Calculated properties

formula & space group & system & method & remark & result \\
\hline
wurtzite gallium(III) nitride & P6$_{3}$mc & In-Li pair ($\mathrm{In_{Ga}}$–$\mathrm{Li_{Ga}}$), charge -1, spin 1/2, about Cs symmetry, nucleus: Ga with 4 N at 1.88 to 1.97 Å, 3.85 Å from the atom with the most spin, mean of 2 alike & r2SCAN on HSE06 geometries & - & nuclear quadrupole coupling constant (NQCC) of gallium-69 -19.3 MHz; Voronoi spin population of the atom -0.001 electrons \\
wurtzite AlN & P63mc & C on N's site next to C on N's site, charge -1, spin 1/2, about Cs symmetry, nucleus: Al with 3 N at 1.89 to 1.92 Å and 1 C at 1.92 Å, 1.92 Å from the atom with the most spin, mean of 2 alike & HSE06 & - & e²qQ/h of ²⁷Al -6.24 MHz; asymmetry of the EFG tensor 0.63; Voronoi spin population of the atom 0.023 electrons; integrated s spin density inside the atomic PAW sphere 0.001 electrons; p-orbital spin population in the atom's PAW sphere 0.007 electrons; atomic d spin population ρ$_{d}$ (PAW sphere) 0.005 electrons \\
a Ga vacancy near the interface of SiO2 on the polar faces of GaN & - & 0.6 Å into the GaN from interface 1, the Ga face, (0001), of GaN against SiO2, at a site bonded to 3 N + 1 O & TASK & one site in one model; shallow levels aren't counted; a nearby site is lower; a lower state of another sort isn't counted; includes a wider rearrangement of the stack & stable defect charge at E$_{F}$ − E$_{V}$ = 0, with E$_{V}$ that of GaN 3 e; equilibrium charge state with E$_{F}$ at the conduction band edge of GaN -3 e \\
ordered Hf$_{0.5}$Zr$_{0.5}$O$_{2}$ & Pc & C-W pair ($\mathrm{C_{O}}$–$\mathrm{W_{Hf}}$), polar orthorhombic phase, Hf and Zr in alternate (001) planes, charge +1, spin 1/2, on the O site with 2 Hf and 1 Zr at a mean 2.11 Å, about C1 symmetry, nucleus: Zr with 6 O at 2.03 to 2.26 Å and 1 C at 2.36 Å, 2.36 Å from the atom with the most spin & HSE06 & hardly checked against measurements for such a metal; this charge is never the stable one; the isotropic part is numerically unsure by about 3 MHz; the isotropic part lacks core polarization & ⁹¹Zr Fermi contact term A$_{iso}$ 3.45 MHz \\
CH$_{3}$OH* → CH$_{2}$OH* + H* on acac-precovered Rh(111) (1.3 acac/nm²) & - & 1.57 nm² cell, acac: acetylacetonate & rev-vdW-DF2 & this method missed its lab check on clean surfaces' barriers; any barrier to entering the layer is left out & E$_{TS}$ relative to the gas-phase reactant -0.19 eV \\
an O vacancy in amorphous In-Ga-Zn oxide (In:Ga:Zn = 1:3:2) & - & 168-atom sample no. 1 & r2SCAN + transition-state theory & a learned potential made the glass; not checked against measurements; corrected for the glass's own relaxation & log10 diffusion coefficient (cm²/s) of the defect with charge +2 at T = 100 °C -20.4; log10 diffusion coefficient (cm²/s) of the defect with charge +2 at T = 200 °C -16.4; log10 diffusion coefficient (cm²/s) of the defect with charge +2 at T = 300 °C -13.9 \\
wurtzite zinc(II) oxide & - & S-vacancy pair ($\mathrm{S_{O}}$–$\mathrm{V_{Zn}}$), charge +1, spin 1/2, about C1 symmetry, nucleus: O with 3 Zn at 1.94 to 1.96 Å, 2.44 Å from the atom with the most spin & PBEsol on HSE06 geometries & - & ¹⁷O isotropic hyperfine coupling constant -80.3 MHz; anisotropic part b of the ¹⁷O hyperfine interaction (A∥ = a$_{iso}$ + 2b) -37.5 MHz; ¹⁷O NQCC -2.35 MHz; Voronoi spin population of the atom 0.245 electrons \\
an O vacancy near the interface of SiO2 on relaxed Si0.25Ge0.75(001) & - & 5.4 Å into the amorphous SiO2 from interface 1, at a site bonded to 2 Si & TASK & one site in one model; shallow levels aren't counted & sole stable charge state within the Si$_{0.25}$Ge$_{0.75}$ band gap 0.00 e \\
a-SiO$_{2}$ (4.1 OH/nm²) & - & reaction O-H* + O-B(OEt)2* → (O)2B(OEt)* + EtOH (later ligand exchange; following O-H* + B(OEt)3 → O-B(OEt)2* + EtOH; the grafted B is bonded to one O of the surface), slab area 1.45 nm² per cell & rev-vdW-DF2//r2SCAN+rVV10 & not checked against measurements; one patch of a glass that a learned potential made & energy of reaction including desorption of the gaseous product 1.03 eV; ΔE$_{rxn}$ to the adsorbed products, prior to product desorption 0.66 eV; desorption energy of the gaseous byproduct 0.36 eV \\
amorphous gallium zinc oxide with an atomic Ga:Zn ratio of 2:1 & - & Zn atom (neighbours O at 1.87, 1.91, 2.03 and 2.05 Å; nearest metal Zn at 2.72 Å; 6.49 Å from the defect) at an O vacancy holding one H (charge 0; as H on metal; the missing O was bonded to 2 Ga and 1 Zn; nearest metals Ga at 1.8 Å, Ga at 1.9 Å, Zn at 3.3 Å, Ga at 3.3 Å and Ga at 3.3 Å) & r²SCAN & a learned potential made the glass; the structure isn't a minimum in HSE06; it may ionize in a larger cell; this form is never the stable one in HSE06 & local s spin magnetization inside the PAW sphere 0.003 electrons; p-orbital spin population in the atom's PAW sphere 0.002 electrons; spin-up minus spin-down d occupation in the atom's PAW sphere 0.001 electrons \\
beta-gallium(III) oxide & C2/m & Co on the Ga site ($\mathrm{Co_{Ga}}$), octahedral Ga site, neutral charge state & PBEsol (partly with r2SCAN force constants) + T-matrix & not checked against measurements & minimum resonant phonon-scattering frequency, sharp or broad, from the phase shifts δ(ω) 5.1 THz \\
C$_{2}$H$_{6}$ adsorbed on bare hexagonal La$_{2}$O$_{3}$(0001) & - & molecular adsorption, coverage 0.83 nm⁻² & r2SCAN+rVV10 & - & sum of the net atomic Bader charges over the adsorbate -0.02 e; shift in the local vacuum level above the surface upon adsorption -0.13 eV \\
bare Re(0001) & - & reaction N2H4 → NH2* + NH2* (dissociative adsorption), 1.05 nm² cell & rev-vdW-DF2//r2SCAN+rVV10 & not checked against measurements & adsorption energy before reaction (negative if bound) -1.54 eV; reaction energy from separated reactants to product -3.44 eV \\
MoF6 adsorbed on θ-TaN(0001), with a full layer of NH in the places of the next N & - & coverage 1.12 per nm², intact & r2SCAN+rVV10 & an idealized termination; a bond of the surface opens & E$_{def}$,surf 4.04 eV; deformation energy of the adsorbate 2.91 eV; interaction energy between the distorted adsorbate and distorted surface -8.86 eV; nonlocal vdW term of the adsorption energy -0.14 eV \\
diamond cubic Si & Fd-3m & C on Si's site next to Te on Si's site, charge +1, spin 1/2, about C3v symmetry, nucleus: Si with 4 Si at 2.35 to 2.36 Å, 8.29 Å from the atom with the most spin, mean of 3 alike & HSE06 & sensitive to the k-mesh; the isotropic part lacks core polarization & Si-29 contact hyperfine constant -4.81 MHz; anisotropic ²⁹Si hyperfine constant b (A∥ = a + 2b) -0.35 MHz \\
splitting of Ni(CO)$_{3}$* into co-products Ni(CO)$_{2}$* and CO* on the (111) face of nickel & - & - & optB88-vdW//rev-vdW-DF2 & the same calculation in rev-vdW-DF2 missed its lab check; no saddle was found on the path & barrier along the proposed path, relative to the adsorbed reactant 0.00 eV \\
atomic N adsorbed on Ru(0001) precovered with 5.9 CH3 per nm² & - & 1.02 nm² cell & rev-vdW-DF2 & this method missed its lab check on clean surfaces & formation energy relative to NH$_{3}$(g) and H$_{2}$(g) -0.17 eV; change in E$_{ads}$ with respect to the pristine surface (positive = less strongly bound) 0.20 eV \\
bixbyite In2O3 & Ia-3 & B on In's site, C2-symmetric In site, charge +2, B relaxed off the site, no free-carrier scattering, 1e20 defects/cm³ & HSE06 (partly with r2SCAN force constants) + T-matrix and Boltzmann transport & the same calculation in r2SCAN missed its lab check on dopants that give free carriers; the defect's scattering is probably a little low & ⟨τ$_{ph}$-def⁻¹⟩ at 0.5 THz 0.14 ns⁻¹; ⟨τ$_{ph}$-def⁻¹⟩ at 1 THz 2.4 ns⁻¹; ⟨τ$_{ph}$-def⁻¹⟩ at 1.5 THz 14 ns⁻¹; ⟨τ$_{ph}$-def⁻¹⟩ at 2 THz 51 ns⁻¹; ⟨τ$_{ph}$-def⁻¹⟩ at 3 THz 130 ns⁻¹; ⟨τ$_{ph}$-def⁻¹⟩ at 4 THz 130 ns⁻¹ \\
amorphous In-Ga-Zn oxide (In:Ga:Zn = 10:1:1) & - & O atom (bonded to 2 In and 1 Ga; 3.06 Å from the defect) at an O vacancy holding two H (charge 0; as two H on metals; the missing O was bonded to 3 In and 1 Ga; nearest metals Ga at 1.8 Å, In at 2.3 Å, In at 2.4 Å, In at 2.5 Å and In at 3.6 Å) & r²SCAN & not checked against measurements; a learned potential made the glass; includes a lasting rearrangement of the glass; with the core hole its sign may differ & initial-state O 1s binding energy relative to the average for oxygen in the defect-free film -0.21 eV; ΔE$_{B}$(O 1s, initial state) with respect to the same site in the defect-free cell -0.03 eV \\
amorphous indium zinc oxide with an atomic In:Zn ratio of 1:3 & - & O atom (bonded to 1 In and 3 Zn; 3.31 Å from the defect) at two interstitial H from a split H2 (charge 0; as one H on metal and a hydroxyl; the metals nearest to either H are Zn at 1.6 Å, Zn at 1.7 Å, Zn at 2.5 Å, Zn at 2.5 Å and In at 2.7 Å) & HSE06 on r2SCAN geometries & such values missed their lab check; a learned potential made the glass; includes a lasting rearrangement of the glass & ¹⁷O quadrupolar coupling constant C_Q 2.88 MHz \\
P21/c HfO$_{2}$ with 6.25% of the cations replaced by Sr and 12.5% by Ta & - & 0 GPa, Hf$_{26}$Ta$_{4}$Sr$_{2}$O$_{64}$ quasirandom supercell, single configuration & r²SCAN & not checked against measurements & theoretical band gap (counting any defect levels) 4.0 eV \\
bare m-HfO$_{2}$($\bar{1}$11) surface & - & Si atom (in Cl3Si; bonded to 3 Cl, and to O of the surface) of the adsorbed product of the step SiCl4 → SiCl3* + Cl*, 0.76 nm⁻² coverage & HSE06 ΔSCF on r2SCAN+rVV10 geometries & not checked against measurements; the product may have lower forms & XPS chemical shift of Si 2p3/2 vs. Si bonded to 4 Cl in SiCl$_{4}$(g) -1.37 eV \\
HF adsorbed on Ru/Si-terminated CsCl-type RuSi(110) precovered with 10.3 F per nm² & - & cell cross-section 0.97 nm^2 & rev-vdW-DF2 & the surface itself rearranges; the layer rearranges into a lower form than its reference; the layer has a lower arrangement that the search missed; the search may have missed a lower arrangement of the layer; may include a further rebuilding of the surface; the layer is metastable & shortest adsorbate-to-substrate F–Ru bond distance 2.33 Å; F-H bond length of the adsorbed species 0.97 Å \\
adsorbate-free (100) surface of Si$_{0.5}$Ge$_{0.5}$ with p(2×2)-ordered tilted dimers & - & N atom (in C2H6N; bonded to 2 C, and to Si of the surface) of reacted Sn(NMe2)4 (split into C6H18N3Sn (on Ge and Si) and C2H6N (on Si)), 0.82 nm⁻² coverage & r2SCAN+rVV10 & one random arrangement of the alloy; other products may be lower & shortest N–C bond length 1.45 Å; largest bond length d(N–C) 1.46 Å; bond length between adsorbate N and surface Si 1.74 Å; height above the topmost non-hydrogen atom of the adsorbate-free surface 1.2 Å \\